Simulation summary

crystal, theory, remark, 0 K thermochemical limit for the reaction [eV]
the gas-phase dissociative electron attachment e⁻ + FeI3 → FeI2⁻ + I, PBE0-D3(BJ)//ωB97X-D3(BJ), not checked against measurements, -0.88
electron-impact ion-pair formation from gas-phase CoFCl2 giving CoFCl⁺ and Cl⁻, r2SCAN-D4//ωB97X-D3(BJ), not checked against measurements, 9.25
EI fragmentation NbBr + e⁻ → Br⁺ + Nb + 2e⁻ in the gas phase, B2GP-PLYP-D3(BJ)//ωB97X-D3(BJ), "not checked against measurements; includes a large, rough spin-orbit shift", 15.68
gas-phase dissociative ionization e⁻ + GeMe2F2 → GeMe2F + F⁺ + 2 e⁻, CCSD(T)//ωB97X-D3(BJ), not checked against measurements, 23.14